r2SCAN gives a neutral N vacancy (next to 1 Hf and 5 Ti) in HfTi2N3 (I4/mmm) (30-atom cell) a density of states within about 0.4 eV of the Fermi level of 0.402 states/eV per atom.
r2SCAN predicts that TaNb14C6N9 (Cm) has a lattice constant a of 7.725 Å, a lattice constant b of 8.980 Å and a lattice constant c of 10.03 Å.
PBEsol predicts that a (111)-oriented slab of Ru (thickness t ≈ 13 Å) has a work function of 5.1 eV.
PBE+D3(BJ) predicts that SnMoS$_{4}$ (P2$_{1}$/m, #11) has a density of 4.770 g/cm³, a mean distance to the nearest neighbour of 2.479 Å, a lattice constant a of 6.022 Å, a lattice constant b of 3.436 Å, a lattice constant c of 11.68 Å and a β of the conventional cell of 99.08 °.
rev-vdW-DF2 gives a sheet of CuFeCl4 (C2/m) (2 layers) a cleavage energy of 0.2 J/m2.
PBE predicts that the (11$\bar{2}$0) face of Y$_{3}$C$_{2}$I (P$\bar{3}$m1, #164) (5.6 Å thick film) has a surface energy of 1.3 J/m2.
HSE06@PBE gives the (100) face of In$_{3}$P$_{2}$As (I$\bar{4}$m2, #119) (4.3 Å thick film) an ionization potential of 5.6 eV.
LDA gives Mg$_{5}$Zn$_{2}$Se$_{7}$ (Immm, #71) a volume of 20 Å³/atom.
optB88-vdW gives the (010) face of WNbO$_{4}$ (Cmmm, #65) (7.0 Å thick film) a work function of 5.4 eV.
r2SCAN predicts that the (11$\bar{2}$0) face of Ge$_{2}$Si (P3m1, #156) (5.9 Å layer with hydrogen surface passivation) has an ionization potential of 4.8 eV.
PBE predicts that Ru substituting for Co (6-fold site) in Ti4Co7Ge6 (Im-3m) (7.14% Ru) (remark: doubtful: the average over energy may be far from the value at the Fermi level itself, and can even change the other way) has a density of states within about 0.4 eV of the Fermi level of 0.625 states/eV per atom.
PBEsol predicts that the (010) face of Zr$_{4}$CN (Cmmm, #65) (15.3 Å thick film) has a mean distance to the nearest neighbour of 2.250 Å, a distance between the film's outermost nuclei of 14.37 Å and a shortest distance between two atoms of 2.199 Å.
optB88-vdW predicts that a neutral $\mathrm{V_{Ta}}$ center in BiTaS$_{4}$ (Cm, #8) (vs. pure elements, 36 atoms/cell) (remark: doubtful: it includes the strain energy of another functional's geometry) has a formation energy of 5.1 eV.
PBEsol gives a neutral $\mathrm{V_{In}}$ center (site 2 of 2) in In$_{2}$GaAl$_{2}$P$_{5}$ (Cm, #8) (vs. pure elements, 30 atoms/cell) a formation energy of 4.3 eV.
PBEsol gives a neutral $\mathrm{Cr_{i}}$ center in Cr$_{2}$O$_{3}$ (R$\bar{3}$c, #167) (40-atom cell, Cr-rich growth conditions) a formation energy of 4.0 eV.
AM05 gives LiBiBa$_{6}$N$_{2}$ (P$\bar{6}$m2, #187) a highest zone-centre vibration of the computed cell of 418.5 cm⁻¹ and an energy of mixing from LiBa3N and BiBa3N in the P63/mmc structure of 38.35 meV/atom.